HISS predicts that GaCuPt2 (#139) has a N(E) within ~0.4 eV of EF of 0.200 states/eV per atom.

DFT-PBEsol predicts that a sheet of SnZrTeS3 has a N(E) within ~0.4 eV of EF of 0.181 states/eV per atom.

DFT-PBEsol gives the (001) surface of USb (Fm-3m) (12.2 Å film) a magnetic moment per atom of 1.34 Bohr magnetons per atom.

DFT-HSE06 predicts that the (11-20) surface plane of Zn2Cd3S2Te3 (#160) (6.4 Å film) has a theoretical VBM–CBM gap of 2.47 eV.